DFT results

compound & space group & system & method & result \\
\hline
monoclinic Cr₁₂Ge₆O₂₇Cl₄F₂ & C2 & - & r2SCAN+U+rVV10 & formation energy per atom -2.11 eV per atom \\
Tl11AgSr12Br24Cl12 & Imm2 & - & r2SCAN+rVV10 & computed VBM–CBM gap 3.91 eV \\
GeAs & C2/m & (100) surface & r2SCAN meta-GGA & E_vac − E_VBM 5.37 eV \\
monoclinic LiZn₈GaSe₂S₈ & P2₁ & - & r2SCAN+rVV10 & bulk modulus 70 GPa \\
monoclinic Y₂C₃Te & C2/m & - & r2SCAN+rVV10 & total magnetic moment per atom 0.00 μ_B/atom \\
(01-12) rhombohedral Al₁₅WO₂₄ surface & R32 & - & r2SCAN meta-GGA & γ_surf 1.85 J/m² \\
hexagonal Fe₆GeSb₃ & P6₃/m & - & r2SCAN meta-GGA & total magnetic moment per atom 1.64 μ_B/atom \\
tetragonal ZnIn₂SiP₄ & I-42m & - & r2SCAN+rVV10 & bulk modulus 81 GPa \\
trigonal Y₂Ni₃Si₆ & P-3m1 & - & r2SCAN meta-GGA & computed VBM–CBM gap 0.00 eV \\
(100) tetragonal LiAgB₂S₄ surface & I-4 & - & r2SCAN meta-GGA & γ_surf 0.47 J/m² \\
vigezzite (calcium metaniobate) & - & - & HSE06 hybrid DFT & computed VBM–CBM gap 4.65 eV \\
Sn5O8 & P21/c & - & r2SCAN+rVV10 (on a learned potential's structures, which DFT didn't relax again where its forces were small, with any size correction from that potential's own relaxations) & activation energy for oxygen migration by the vacancy mechanism along the most favourable path 0.95 eV \\